DFT results

[CCSD(T) with measured sublimation enthalpies and rev-vdW-DF2's formation energy of the solid] reaction 7 AlH3(N(CH3)3)(g) + TiI4(g) → Al3Ti(s) + 4 AlH2I(g) + 7 N(CH3)3(g) + 13/2 H2(g): change in enthalpy on reaction, ΔH, at 298 K = 2.72 eV
[CCSD(T) with measured sublimation enthalpies and rev-vdW-DF2's formation energy of the solid] reaction 3 Ir(CH2CHCH2)(CO)3(g) + 5/3 Si3H8(g) → Ir3Si5(s) + 3 CH3CHCH2(g) + 9 CO(g) + 31/6 H2(g): change in enthalpy on reaction, ΔH, at 298 K = -4.40 eV